When ZrSiO4 (phase not stated) is measured, the bulk modulus is 228 GPa. Within PET-OMat-S (machine-learned potential), ZrSiO₄ (space group F4̄3m) is found to have an incompressibility of 103 GPa. SnGeSi₂O₈ (space group Pm) was studied in SevenNet-l3i5 (machine-learned potential), where its incompressibility equals 234 GPa. Experimentally, Pt (Fm-3m) has a bulk modulus of 273 GPa (300 K, isothermal, Vinet equation-of-state fit to shock and static data). Pt (space group Fm-3m) was studied in GGA-PBE, where its incompressibility equals 251 GPa. Within PET-OMat-S+D3(BJ) (machine-learned potential), Li₂ZrWO₆ (space group R3) is found to have an incompressibility of 123 GPa. When SiC (phase not stated) is measured, the bulk modulus is 224 GPa. Within GFN1-xTB (tight binding), 2H-SiC (space group P6₃mc) is found to have an incompressibility of 203 GPa. Ca₂MgZnN₂I₂ (space group Cmm2) was studied in PET-OMat-S (machine-learned potential), where its incompressibility equals 37 GPa. Within r²SCAN, fluorite-type NiSi₂ is found to have an incompressibility of 163 GPa. Within GGA-PBEsol, CaMgGe (space group F4̄3m) is found to have an incompressibility of 44 GPa. Within MACE-MPA-0 (machine-learned potential), GaNbCGe (space group P3m1) is found to have an incompressibility of 69 GPa. VTaC2 (space group P4/mmm) was studied in r²SCAN, where its incompressibility equals 323 GPa. Within GGA-PBEsol, ordered Cd₀.₅Zn₀.₅S (space group P4̄m2) is found to have an incompressibility of 70 GPa. CuCd₃Zn₄O₈ (space group Cm) was studied in MACE-MPA-0 (machine-learned potential), where its incompressibility equals 106 GPa. In the lab, Ti (P63/mmc) shows a bulk modulus of 108.4 GPa (α). alpha-Ti was studied in PET-OMAD-S (machine-learned potential), where its incompressibility equals 109 GPa. HfV₂TaN₄ (space group P3m1) was studied in PET-OMAD-S (machine-learned potential), where its incompressibility equals 294 GPa. TiMoCN (space group R3m) was studied in MACE-MPA-0 (machine-learned potential), where its incompressibility equals 253 GPa. InAlBi2 (space group Amm2) was studied in r²SCAN, where its incompressibility equals 42 GPa.